{"formula": "monoclinic Cu2O5Y2", "sg": "C2/m, #12", "xc": "HISS", "computed bandgap [eV]": 0.00}
{"formula": "orthorhombic Ag5AuZn6 (010) surface", "sg": "Cmmm, #65", "case": "13.1 Å slab", "xc": "hybrid DFT (HSE06)", "computed bandgap [eV]": 0.00}
{"formula": "trigonal GeO6PbTe (11-20) surface", "sg": "P312, #149", "case": "7.7 Å slab", "xc": "hybrid DFT (HSE06)", "computed bandgap [eV]": 3.98}
{"formula": "cubic CoRuY2 (110) surface", "sg": "Fm-3m, #225", "case": "7.1 Å slab", "xc": "HSE12s", "computed bandgap [eV]": 0.00}
{"formula": "Mn2Fe4CoPd5", "sg": "Pmm2", "xc": "hybrid DFT (HSE06)", "remark": "not the ground state", "computed bandgap [eV]": 0.00}
{"formula": "HfTaNiSi2", "sg": "C2/m", "case": "(010) surface, 3.8 Å film", "xc": "hybrid DFT (HSE06)", "computed bandgap [eV]": 0.00}
{"formula": "tetragonal Pt2Rh5 (001) surface", "sg": "I4/mmm, #139", "case": "13.4 Å slab", "xc": "DFT-PBEsol", "computed bandgap [eV]": 0.00}
{"formula": "orthorhombic Al2Sn2Sr3 (100) surface", "sg": "Immm, #71", "case": "6.7 Å slab", "xc": "hybrid DFT (HSE06)", "computed bandgap [eV]": 0.00}
{"formula": "tetragonal Ag3BaY2", "sg": "P4/mmm, #123", "xc": "DFT (LDA)", "computed bandgap [eV]": 0.00}
{"formula": "LaRhNiP2", "sg": "P4/nmm", "case": "(100) surface, 12.2 Å film", "xc": "HISS", "computed bandgap [eV]": 0.00}
{"formula": "trigonal CNP2Ti4", "sg": "P-3m1, #164", "xc": "HSEsol", "computed bandgap [eV]": 0.00}
{"formula": "rhombohedral AuBa2N (11-20) surface", "sg": "R-3m, #166", "case": "6.0 Å slab", "xc": "hybrid DFT (HSE06)", "computed bandgap [eV]": 0.97}